DFT results

GaAs, iron at an interstitial site ($\mathrm{Fe_{i}}$), charge +2, spin 2, about C3v symmetry, nucleus: As with 1 Fe at 2.48 Å and 4 Ga at 2.51 to 2.55 Å, 2.48 Å from the atom with the most spin, mean of 3 alike by DD-PBE0 on HSE06 geometries → ⁷⁵As nuclear quadrupole coupling constant -21.8 MHz, Voronoi atomic spin population ρ 0.110 electrons